{"compound": "amorphous InGaO_x (In/Ga = 2/1)", "system": "In atom (bonded to 5 O; 3.83 Å from the defect) at interstitial H (charge -1; as a hydroxyl; nearest metals In at 2.1 Å, In at 2.4 Å, In at 2.4 Å, In at 2.7 Å and In at 2.8 Å)", "method": "HSE06 on r2SCAN geometries", "remark": "such values missed their lab check, which had only other elements; a learned potential made the glass; the structure isn't a minimum in HSE06; it may ionize in a larger cell; metals trap two of the electrons, and in HSE06 such forms are almost never as stable as charge +1; the sign means little, as η is near 1", "¹¹⁵In C_Q [MHz]": 176}
{"compound": "amorphous InZnO_x (In/Zn = 2/1)", "system": "In atom (bonded to 6 O; 3.61 Å from the defect) at an O vacancy (charge +2; the missing O was bonded to 3 In; nearest metals In at 2.3 Å, In at 2.7 Å, In at 2.8 Å, Zn at 2.9 Å and Zn at 3.0 Å)", "method": "LAK on r2SCAN geometries", "remark": "such values missed their lab check, which had only other elements; a learned potential made the glass; includes a lasting rearrangement of the glass", "¹¹⁵In C_Q [MHz]": 292}